Crystal & Symmetry & System & Functional & Remark & Result \\
\hline
tetragonal SrTiO$_3$ & I4/mcm & $\mathrm{Rh_{Ti}}$ center, charge +1, spin 1, about C1 symmetry, nucleus: Sr with 12 O at 2.66 to 2.86 Å, 3.38 Å from the atom with the most spin & HSE06 & some of the distortion may be the host's own; the isotropic part lacks core polarization & principal ⁸⁷Sr hyperfine value (smallest in size) -0.52 MHz; principal ⁸⁷Sr hyperfine value (middle in size) -0.60 MHz; principal ⁸⁷Sr hyperfine value (largest in size) -1.31 MHz \\
amorphous ternary oxide containing gallium and zinc in a mole ratio of 1 to 2 & - & O atom (bonded to 2 Ga and 1 Zn at 1.82 to 2.00 Å), pristine, quenched model 5 & HSE06 on r²SCAN geometries & such values missed their lab check; a learned potential made the glass & quadrupole coupling C_Q of ¹⁷O 5.67 MHz \\
GaF$_3$(01-12) surface at its five-coordinated site & - & reaction Ga(Me2amd)3* → Ga vacancy + Ga(Me2amd)3(g) (Me2amd = N,N'-dimethylacetamidinate) at a top Ga atom (originally bonded to 5 F), 2.01 nm² surface cell & RPBE//r²SCAN+rVV10 & not checked against measurements; a state may be metastable & desorption energy of the etch product -0.18 eV \\
bare anatase TiO2(101) & - & C atom (bonded to 3 H and N; one of 2 alike) of intact adsorbed SiMe3(NMe2), coverage 0.86 per nm² & r²SCAN ΔSCF on r²SCAN+rVV10 geometries & not checked against measurements & core-level C 1s binding-energy shift (relative to C bonded to 3 H and N in gaseous SiMe3(NMe2)) -0.59 eV; initial-state part of the C 1s shift (relative to C bonded to 3 H and N in gaseous SiMe3(NMe2)) 0.78 eV; final-state (screening) part of the C 1s shift (relative to C bonded to 3 H and N in gaseous SiMe3(NMe2)) -1.37 eV \\
zirconium silicide ZrSi$_2$ & Cmcm & B bound to the Si vacancy, the lowest of the inequivalent Si sites, B next to 2 Si, including the vacancy's formation, B taken from α-rhombohedral B, removed Si referred to the pure element & PBEsol on rescaled r²SCAN geometries & not checked against measurements & solution energy (without zero-point energy) 0.58 eV \\
the reaction HfBr4* + H* → HfBr3* + HBr* on Si-terminated HfSi(210) (axes b < c < a) & - & - & optB88-vdW//rev-vdW-DF2 & this method puts whole depositions too far uphill & reaction energy (each species adsorbed separately) 1.46 eV \\
amorphous In-Ga-Zn oxide (In:Ga:Zn = 3:2:1) & - & O atom (bonded to 4 In; 2.98 Å from the defect) at an O vacancy holding two H (charge +2; as one H on metal and a hydroxyl; the missing O was bonded to 3 In and 1 Ga; nearest metals In at 2.1 Å, In at 2.2 Å, Ga at 2.4 Å, In at 2.4 Å and Ga at 3.7 Å) & r2SCAN & such values missed their lab check; a learned potential made the glass & quadrupole coupling C_Q of ¹⁷O -1.70 MHz; field-gradient asymmetry η 0.47 \\
wurtzite AlN & P63mc & B on Al's site next to S on N's site, charge 0, spin 1/2, about Cs symmetry, nucleus: Al with 4 N at 1.88 to 1.92 Å, 2.49 Å from the atom with the most spin, mean of 2 alike & r²SCAN on HSE06 geometries & this charge is never the stable one; the isotropic part lacks core polarization & isotropic ²⁷Al hyperfine coupling a -11.4 MHz; axial ²⁷Al hyperfine coupling b (A∥ = a + 2b) 5.20 MHz \\